First-principles data

In the lab, Al2Si2O7 (metakaolinite) shows a density of 2.6 g/cm³ (298 K). At the DFT (r2SCAN) level, Al2Si2O7 (C2/c) shows a mass density of 3.19 g/cm³, an energy relative to competing phases of 8 meV atom⁻¹ and a crystal binding energy relative to isolated atoms of 6.46 eV per atom. According to r2SCAN+U, Al₃VO₆ (#15) has a mass density of 3.86 g/cm³ and an energy relative to competing phases of 27 meV atom⁻¹. At the DFT (r2SCAN) level, Ni(C4H6N8)(N3)2 (P-1) shows a mass density of 2.00 g/cm³, an energy relative to competing phases of 370 meV atom⁻¹ and a crystal binding energy relative to isolated atoms of 4.40 eV per atom. According to DFT (r2SCAN), HfTi₂N₃ (#15) has a mass density of 8.53 g/cm³, an energy relative to competing phases of 33 meV atom⁻¹, a crystal binding energy relative to isolated atoms of 6.92 eV per atom and a DOS(EF) of 0.41 per eV per atom. At the DFT (r2SCAN) level, Ca₉Mo₂O₉ (#139) shows a mass density of 4.11 g/cm³ and a crystal binding energy relative to isolated atoms of 5.57 eV per atom. According to DFT (r2SCAN), Sr₃Nb₂O₇ (#63) has a mass density of 5.55 g/cm³, an energy relative to competing phases of 11 meV atom⁻¹, a crystal binding energy relative to isolated atoms of 6.25 eV per atom and a DOS(EF) of 0.22 per eV per atom. At the r2SCAN+rVV10 level, HgSn₁₁(C₂O₄)₁₂ (#5) shows a mass density of 3.84 g/cm³, an energy relative to competing phases of 178 meV atom⁻¹ and a crystal binding energy relative to isolated atoms of 5.50 eV per atom. According to r2SCAN+D4, V₃SbTe₂ (#63) has a mass density of 6.68 g/cm³, an energy relative to competing phases of 34 meV atom⁻¹ and a DOS(EF) of 0.25 per eV per atom. At the DFT (r2SCAN) level, ordered LaGa₀.₅Al₁.₅ (#187) shows a mass density of 4.69 g/cm³, an energy relative to competing phases of 18 meV atom⁻¹, a crystal binding energy relative to isolated atoms of 4.18 eV per atom and a DOS(EF) of 0.52 per eV per atom. At the DFT (r2SCAN) level, Zn2Rh3O8 (R-3m) shows a mass density of 6.39 g/cm³, an energy relative to competing phases of 113 meV atom⁻¹ and a crystal binding energy relative to isolated atoms of 4.28 eV per atom. According to DFT (r2SCAN), Y₂BiSb (#123) has a mass density of 6.87 g/cm³, an energy relative to competing phases of 4 meV atom⁻¹, a crystal binding energy relative to isolated atoms of 4.53 eV per atom and a DOS(EF) of 0.11 per eV per atom. At the r2SCAN+rVV10 level, Ac₂CoSi (#194) shows a mass density of 7.66 g/cm³, an energy relative to competing phases of 71 meV atom⁻¹, a crystal binding energy relative to isolated atoms of 4.71 eV per atom and a DOS(EF) of 0.63 per eV per atom. At the B3LYP level, Cu₁₆RuSi₇O₂₄ (#1) shows a mass density of 4.18 g/cm³. As measured, GaSb (F-43m) has a density of 5.613 g/cm³ (300 K) and a cohesive energy of 139 kcal/mol (four-coordinate structure). According to r2SCAN+rVV10, zinc-blende GaSb (F-43m) has a mass density of 5.58 g/cm³, an energy relative to competing phases of -204 meV atom⁻¹ and a crystal binding energy relative to isolated atoms of 3.11 eV per atom. In the lab, Na3BN2 (P21/c) shows a density of 2.1 g/cm³ (monoclinic). At the DFT (r2SCAN) level, Na₃BN₂ (#14) shows a mass density of 2.19 g/cm³, an energy relative to competing phases of -151 meV atom⁻¹ and a crystal binding energy relative to isolated atoms of 3.81 eV per atom. At the r2SCAN+rVV10 level, Cs₂K₂Ni₃F₁₀ (#139) shows a mass density of 4.72 g/cm³, an energy relative to competing phases of 6 meV atom⁻¹ and a crystal binding energy relative to isolated atoms of 4.29 eV per atom. At the DFT (r2SCAN) level, Ba₄Ti₆CO₁₃ (#139) shows a mass density of 5.69 g/cm³, a crystal binding energy relative to isolated atoms of 6.51 eV per atom and a DOS(EF) of 0.087 per eV per atom. At the r2SCAN+rVV10 level, Cs₅YBi₄Te₁₀ (#12) shows a mass density of 5.92 g/cm³, an energy relative to competing phases of 2 meV atom⁻¹ and a crystal binding energy relative to isolated atoms of 3.10 eV per atom. At the DFT (r2SCAN) level, Ca₅Ag₂N₄ (#130) shows a mass density of 3.76 g/cm³, an energy relative to competing phases of 57 meV atom⁻¹ and a crystal binding energy relative to isolated atoms of 3.90 eV per atom. When ZnO (hexagonal, P63mc) is measured, the cohesive energy is 3.7563 eV per atom (0 K). When ZnO (zincite, P63mc) is measured, the density is 5.6 g/cm³. According to DFT (r2SCAN), zinc oxide (ZnO) (#65) has a mass density of 6.13 g/cm³, an energy relative to competing phases of 115 meV atom⁻¹ and a crystal binding energy relative to isolated atoms of 3.65 eV per atom. According to DFT (r2SCAN), TlGa₃(BO₃)₄ (#148) has a mass density of 5.82 g/cm³, an energy relative to competing phases of 10 meV atom⁻¹ and a crystal binding energy relative to isolated atoms of 5.65 eV per atom. At the DFT (r2SCAN) level, Pt₁₂Cu₈Be (#12) shows a mass density of 16.44 g/cm³, an energy relative to competing phases of 54 meV atom⁻¹, a crystal binding energy relative to isolated atoms of 5.09 eV per atom and a DOS(EF) of 0.55 per eV per atom. According to DFT (r2SCAN), Na4Li3Ag2Mg3Te8 (P1) has a mass density of 4.16 g/cm³, an energy relative to competing phases of 33 meV atom⁻¹ and a crystal binding energy relative to isolated atoms of 2.84 eV per atom. Experiment gives NaGe (monoclinic, P21/c) a density of 3.09 g/cm³. According to DFT (r2SCAN), sodium germanide (NaGe) (#88) has a mass density of 3.65 g/cm³, an energy relative to competing phases of 73 meV atom⁻¹, a crystal binding energy relative to isolated atoms of 2.62 eV per atom and a DOS(EF) of 0.01 per eV per atom.